Compound & Symmetry & System & Functional & Result \\
\hline
Co$_3$Fe$_2$Si(0001) & P$\bar{3}$m1 & slab: large & learned potential, on a structure that it relaxed and DFT didn't & adsorption energy of O by a learned potential, on a structure that it relaxed and DFT didn't -0.35 eV \\
Hf2Sb2H & P-4m2 & (001) surface, slab: large & learned potential, on a structure that it relaxed and DFT didn't & adsorption energy of O by a learned potential, on a structure that it relaxed and DFT didn't 0.47 eV \\
NiW$_2$B$_2$(112) & Immm & - & learned potential, on a structure that it relaxed and DFT didn't & adsorption energy of O by a learned potential, on a structure that it relaxed and DFT didn't -1.154 eV \\
HgZn2Se3 & Cc & (010) surface & learned potential, on a structure that it relaxed and DFT didn't & adsorption energy of O by a learned potential, on a structure that it relaxed and DFT didn't 2.20 eV; adsorption energy of S by a learned potential, on a structure that it relaxed and DFT didn't 0.78 eV; adsorption energy of O less that of S by a learned potential, on a structure that it relaxed and DFT didn't 1.427 eV \\
SnInAg$_2$Y$_2$(10$\bar{1}$2) & P3m1 & - & learned potential, on a structure that it relaxed and DFT didn't & adsorption energy of O by a learned potential, on a structure that it relaxed and DFT didn't -2.61 eV; adsorption energy of OH by a learned potential, on a structure that it relaxed and DFT didn't -2.27 eV; adsorption energy of O less that of OH by a learned potential, on a structure that it relaxed and DFT didn't -0.34 eV \\
NaPtCu & Imma & (101) surface & learned potential, on a structure that it relaxed and DFT didn't & adsorption energy of O by a learned potential, on a structure that it relaxed and DFT didn't 0.95 eV; adsorption energy of OH by a learned potential, on a structure that it relaxed and DFT didn't -0.82 eV; adsorption energy of O less that of OH by a learned potential, on a structure that it relaxed and DFT didn't 1.77 eV \\
GaFe$_8$(10$\bar{1}$1) & R$\bar{3}$ & slab: large & learned potential, on a structure that it relaxed and DFT didn't & adsorption energy of O by a learned potential, on a structure that it relaxed and DFT didn't -1.01 eV \\
Be2SnSiP4 & I-4 & (100) surface & learned potential, on a structure that it relaxed and DFT didn't & adsorption energy of O by a learned potential, on a structure that it relaxed and DFT didn't -1.58 eV; adsorption energy of S by a learned potential, on a structure that it relaxed and DFT didn't -1.86 eV; adsorption energy of O less that of S by a learned potential, on a structure that it relaxed and DFT didn't 0.284 eV \\
Ta$_2$GeC(10$\bar{1}$0) & P6$_3$/mmc & slab: large & learned potential, on a structure that it relaxed and DFT didn't & adsorption energy of O by a learned potential, on a structure that it relaxed and DFT didn't -0.699 eV \\
Sn$_3$CoMn$_2$(001) & Cmmm & slab: large & learned potential, on a structure that it relaxed and DFT didn't & adsorption energy of O by a learned potential, on a structure that it relaxed and DFT didn't -0.41 eV \\
quadruple perovskite Fe$_4$Cu$_3$YO$_{12}$(110) & Im$\bar{3}$ & slab: large & learned potential, on a structure that it relaxed and DFT didn't & adsorption energy of O by a learned potential, on a structure that it relaxed and DFT didn't 2.906 eV; adsorption energy of OOH by a learned potential, on a structure that it relaxed and DFT didn't 4.22 eV; adsorption energy of O less that of OOH by a learned potential, on a structure that it relaxed and DFT didn't -1.31 eV \\
Rh$_4$NiY$_2$B$_4$(001) & Fmmm & - & learned potential, on a structure that it relaxed and DFT didn't & adsorption energy of O by a learned potential, on a structure that it relaxed and DFT didn't -1.89 eV \\
PdTe$_4$(010) & Pmna & slab: large & learned potential, on a structure that it relaxed and DFT didn't & adsorption energy of O by a learned potential, on a structure that it relaxed and DFT didn't 1.895 eV \\
IrSrO$_4$(111) & C2/c & - & learned potential, on a structure that it relaxed and DFT didn't & adsorption energy of O by a learned potential, on a structure that it relaxed and DFT didn't 3.18 eV; adsorption energy of Cl by a learned potential, on a structure that it relaxed and DFT didn't 0.27 eV; adsorption energy of O less that of Cl by a learned potential, on a structure that it relaxed and DFT didn't 2.91 eV \\
Ir2Si & Pnma & (013) surface & learned potential, on a structure that it relaxed and DFT didn't & adsorption energy of O by a learned potential, on a structure that it relaxed and DFT didn't -0.06 eV \\